Computed values

Task: estimate the GGA-PBEsol result for InAl2GaAs2Sb2 [Cm].
Answer: absorption edge at α = 10 μm⁻¹ 1.837 eV, 589 nm reflectivity 41.60 %, index of refraction at 589 nm 4.473, extinction coefficient at 589 nm 0.827, index of refraction at 193 nm 0.868 and extinction coefficient at 193 nm 2.348

Task: estimate the vdW-DF-cx result for Sr2CuInO3S [P4/nmm].
Answer: absorption edge at α = 10 μm⁻¹ 2.753 eV, 589 nm reflectivity 19.47 %, index of refraction at 589 nm 2.569, extinction coefficient at 589 nm 0.148, index of refraction at 193 nm 2.367 and extinction coefficient at 193 nm 1.747

Experimentally, unstrained Ge (Fd-3m) has a refractive index of 4.1 (infrared).
Q: What does GGA-PBEsol give for Ge [P4_32_12] (+1.5% biaxial strain in the (100) plane)?
A: The absorption edge at α = 10 μm⁻¹ is 0.977 eV, the 589 nm reflectivity is 65.14 %, the index of refraction at 589 nm is 5.626, the extinction coefficient at 589 nm is 4.544, the index of refraction at 193 nm is 0.753 and the extinction coefficient at 193 nm is 2.460.

Task: estimate the MS1 result for Ba2ZrGeO6 [P4/mmm].
Answer: absorption edge at α = 10 μm⁻¹ 4.419 eV, 589 nm reflectivity 14.14 %, index of refraction at 589 nm 2.205, extinction coefficient at 589 nm 0.000, index of refraction at 193 nm 2.036 and extinction coefficient at 193 nm 0.898